First-principles data

Formula & Space group & System & Method & Remark & Result \\
\hline
rhombohedral Al4C3 & - & biaxial ε∥ = +3%, (0001) plane & LDA & - & hole mass (harmonic mean over directions) 0.782 m_e; energy relative to the unstrained cell 26.11 meV/atom; mean in-plane stress, positive in tension 11.86 GPa \\
GaAl7N8 & P3m1 & at 1.5 GPa & GLLB-SC & - & hole mass (harmonic mean over directions) 0.900 m_e \\
HfLaNO2 & Pmma & - & RPBE & - & hole mass (harmonic mean over directions) 0.611 m_e \\
CdI2-type MgI2 & P-3m1 & - & vdW-DF2 & - & hole mass (harmonic mean over directions) 0.613 m_e \\
Sc2O3 & P-3m1 & - & PBEsol & - & hole mass (harmonic mean over directions) 0.789 m_e \\
rocksalt AgCl & Fm-3m & at a pressure of 4 GPa & PBE & - & hole mass (harmonic mean over directions) 0.641 m_e \\
La2MgO4 & I4/mmm & +1.5% shear, axes [110] and [001] & PBEsol & doubtful & hole mass (harmonic mean over directions) 1.719 m_e \\
GeSi7 & Amm2 & - & optB86b-vdW & - & hole mass (harmonic mean over directions) 0.206 m_e \\
VTaO5 & Pm & - & PBE & - & hole mass (harmonic mean over directions) 1.867 m_e \\
GeSnI4 & - & two-dimensional crystal, in-plane strain: -0.75%, biaxial & PBEsol+D3 & doubtful & hole mass (harmonic mean over directions) 1.250 m_e \\
PtHfS4 & P2/m & ε_[100] = +3%, uniaxial & optB88-vdW & - & hole mass (harmonic mean over directions) 0.626 m_e \\
Si2N2O & Cmc21 & +1% biaxial strain in the (001) plane & revPBE+D3(BJ) & - & hole mass (harmonic mean over directions) 2.688 m_e; energy relative to the unstrained cell 1.768 meV/atom; mean in-plane stress, positive in tension 2.538 GPa \\
Cd2CaP2 & P-3m1 & at a pressure of 6 GPa & PBEsol & - & hole mass (harmonic mean over directions) 0.190 m_e \\
B4NP3 & R3m & - & PBE & - & hole mass (harmonic mean over directions) 0.325 m_e; shear modulus (Hill average) 132.2 GPa; Young's modulus (Hill average) 318.7 GPa; elastic constant C11 331.6 GPa; elastic constant C12 135.3 GPa \\
GaSc4Y2N7 & R3m & - & PBE & doubtful: the gap is so narrow that the bands may be inverted & hole mass (harmonic mean over directions) 0.561 m_e \\
Mg8S5Se3 & P3m1 & - & PBEsol & - & hole mass (harmonic mean over directions) 0.741 m_e \\
Mo4S7Se & P3m1 & -1.5% biaxial strain in the (0001) plane & optB88-vdW & - & hole mass (harmonic mean over directions) 1.129 m_e \\
Ca2NiWO6 & I4/m & - & mBJ & doubtful & hole mass (harmonic mean over directions) 0.796 m_e \\
InNaTe2 & I4/mcm & at a pressure of 0.5 GPa & r2SCAN & - & hole mass (harmonic mean over directions) 0.511 m_e \\
ilmenite-type NiMnO3 & - & ε_[1-100] = +4.5%, uniaxial & PW91 & not the ground state; doubtful & hole mass (harmonic mean over directions) 1.764 m_e \\
ScAlO3 & R32 & - & LDA & doubtful & hole mass (harmonic mean over directions) 1.768 m_e \\
NbScLi4N4 & P2/m & constrained to the Li4YNbN4 lattice & PBEsol & - & hole mass (harmonic mean over directions) 0.469 m_e \\
Y2O3 & R-3c & - & WC & doubtful & hole mass (harmonic mean over directions) 2.198 m_e \\
cubic TiBaO3 & Pm-3m & biaxial ε∥ = -0.8%, (001) plane & LDA & - & hole mass (harmonic mean over directions) 1.082 m_e; energy relative to the unstrained cell 2.051 meV/atom; mean in-plane stress, positive in tension -3.361 GPa \\